Calculated properties

Q: What does r2SCAN+D3(BJ) give for Cs2NaInBr6 (Fm-3m)?
A: The one-third of the trace of the high-frequency dielectric tensor is 3.146, the direction-averaged n(0) is 1.774 and the birefringence Δn (ne − no) is 0.000.

Task: estimate the PBEsol result for Ta3TiVN5 (P3m1).
Answer: bulk resistivity at room temperature 30.5 uOhm cm

Q: What does LDA give for rhombohedral Ge5SSe2Te2 (R3m, rhombohedral) (+2% biaxial strain in the (0001) plane)?
A: The computed direct gap Eg,dir is 0.553 eV.

Q: What does PBEsol give for ReFeB2 (Amm2) (remark: without LO-TO splitting)?
A: The highest optical phonon frequency at Γ is 751 cm^-1.